First-principles data

formula & system & method & remark & result \\
\hline
reaction AlH2(dmap)* → AlH2* + dmap* on Al/Cu-terminated η2-CuAl(001) (axes b < c < a) & dmap: 1-dimethylamino-2-propoxide & r2SCAN+rVV10//rev-vdW-DF2 & this method puts whole depositions too far uphill & reaction energy at infinite separation of the adsorbed species 0.85 eV \\
transformation of surface-bound Mo(NH)Br4 into surface-bound Mo(HBr)NBr3 on the Mo/N-terminated (001) facet of β-phase Mo2N & - & rev-vdW-DF2 & this method puts whole depositions too far uphill & reaction energy at infinite separation of the adsorbed species 1.37 eV \\
bare IrO2(110) surface & etch step *Ir + *OH + HCl(g) → *Ir-Cl + H2O(g) (HCl turning OH into H2O; once the site has reacted with 1 HCl), periodic surface cell, 1.20 nm² in area & r2SCAN+rVV10 & not checked against measurements; other bonds change too & reaction energy from the separated reactants to the separated products, at the best site found -0.24 eV \\
porous OSG low-k dielectric (SiCOH) with Si:CH3 = 3:2 (represented by Si27C18O45H54) & reaction Si-CH3 + CH3OH → Si-OCH3 + CH4 of one molecule with one Si-CH3 bond, 3-bond average, typical sites & rev-vdW-DF2 on r2SCAN+rVV10 geometries & the same calculation in r2SCAN+rVV10 missed its lab check on reaction energies; the glass is a bond-switching model & reaction energy (relative to the gas-phase molecule and pristine glass, by-product in the gas phase, negative if exothermic) -1.13 eV \\
Ta3N5 glass & reaction Ta-N + HCl → Ta-Cl + H-N of one molecule with one Ta-N bond, one scissile bond of 1.89 Å selected for a low-lying transition state, with 5 N around the target Ta and 3 Ta around the leaving N, whose other bonds are at 93° and 172° to it & r2SCAN on r2SCAN+rVV10 geometries & the same calculation in r2SCAN+rVV10 missed its lab check on reaction energies; a learned potential made the glass; other bonds change too; the search is unsure in glasses with a metal; the molecule splits at another bond first; the attacked bond doesn't fully break & overall reaction energy from the free gas molecule and guest-free glass to the product (negative if downhill) 0.57 eV \\
SiCl* → Cl* + Si* on Co/Si-terminated CoSi2(110) & - & rev-vdW-DF2 & not checked against measurements & reaction energy at infinite separation of the adsorbed species 0.43 eV \\
CCHCHCHCO(ads) → CCHCHCHC(ads) + O(ads) on the Pt(111) surface & - & optB88-vdW//rev-vdW-DF2 & not checked against measurements & reaction energy at infinite separation of the adsorbed species 0.57 eV \\
SiH3N(C(CH3)(NCH3))(CH3)* → Me-amd* + SiH3* step on NiSi(010) (Ni/Si termination, axes b < a < c) & Me-amd: N,N'-dimethylacetamidinate & RPBE//rev-vdW-DF2 & not checked against measurements; a pose with a barely broken bond is lower & reaction energy at infinite separation of the adsorbed species -0.92 eV \\